Computed values

According to PBEsol, the (110) surface plane of Ti$_5$Ru intermetallic (P4/mmm) (8.5 Å film) has a density of states within about 0.2 eV of the Fermi level of 1.210 states/eV per atom. At the r2SCAN+rVV10 level, the (100) surface of La3Ni7Cu2 (C2/m) (12.3 Å film) shows a density of states within about 0.2 eV of the Fermi level of 0.634 states/eV per atom.